Simulation summary

Formula  Functional  Remark  Result
HfSi deposited on HfSiO$_{4}$  r2SCAN with HSE06 band edges  a learned potential made the glass; doubtful  p-type Schottky barrier 4.781 eV
BaSiO$_{3}$(001)/ZnTe(110)  r2SCAN+rVV10 with HSE06 band edges  -  valence band offset (BaSiO$_{3}$ relative to ZnTe) -2.74 eV; conduction band offset (BaSiO$_{3}$ relative to ZnTe) 1.69 eV
single-layer WSSe (Se side down) on a Zn(0001) electrode  r2SCAN+rVV10  -  rigid work of separation 0.438 J/m2; vertical separation d$_{z}$ at the interface 3.304 Å; work function Φ of the contact 4.172 eV; vacuum level change (sheet-covered minus bare surface) 0.655 eV
Mo3Al on amorphous Al2O3  r2SCAN with HSE06 band edges  a learned potential made the glass; doubtful  p-type Schottky barrier 4.514 eV
HfNI homobilayer  r2SCAN+rVV10  -  energy per unit area required to separate the layers 0.298 J/m2; shear stiffness per unit area 10.0 GPa/nm; interlayer gap between outermost atomic planes 3.582 Å
Pm-3m SrTiO3(100) on Amm2 BaTiO3(100)  r2SCAN+rVV10  -  work per unit area to separate the interface into two free surfaces 2.97 J/m2; shortest interfacial contact distance 1.92 Å; interface dipole -2.76 eV
CaF$_{2}$(111)/rhombohedral MoS$_{2}$(0001)  r2SCAN+rVV10 with HSE06 band edges  -  valence band offset (CaF$_{2}$ relative to MoS$_{2}$) -4.16 eV; conduction band offset (CaF$_{2}$ relative to MoS$_{2}$) 3.92 eV
CuAl(001) grown on CoAsS(010)  r2SCAN+rVV10  -  shortest interfacial contact distance 2.28 Å; interface dipole -1.43 eV